Calculated properties

When the reaction O-H* + SiCl4 → O-SiCl3* + HCl (first ligand exchange) on OH/H-terminated Si(100)-(2×1) (one of each per dimer, all OH on the same side of the dimer row) (1.18 nm² cell) is calculated with r²SCAN+rVV10 (remark: not checked against measurements), the adsorption energy before reaction (negative if bound) is -0.37 eV, the reaction energy (from the separated reactants to the separated products) is -0.56 eV, the reaction energy (from the separated reactants to the adsorbed products, before desorption) is -0.77 eV and the desorption energy of the gaseous product is 0.21 eV.

When the reaction O-WF5* + SiH4 → O-WHF4* + SiH3F (ligand swap with a co-reactant; following O-H* + WF6 → O-WF5* + HF; the grafted W is bonded to one O of the surface) on α-cristobalite SiO$_2$(101) with 4.9 single Si-OH groups per nm² (1.63 nm² cell) is calculated with HSE06-D3(BJ)//r²SCAN+rVV10 (remark: not checked against measurements), the adsorption energy before reaction (negative if bound) is -0.32 eV, the reaction energy (from the separated reactants to the separated products) is 0.33 eV, the reaction energy (from the separated reactants to the separated products, at the best site found) is 0.41 eV, the reaction energy (from the separated reactants to the adsorbed products, before desorption) is 0.13 eV and the desorption energy of the gaseous product is 0.21 eV.